Simulation summary

According to r2SCAN meta-GGA, SrTi2H6 [Cm, no. 8] has a largest atomic moment of 0.39 μB, a magnetisation of 0.00 T, a size of the spin polarisation at Fermi level of 0.00 % and a lead of parallel spins over the best other order of -13 meV per magnetic atom.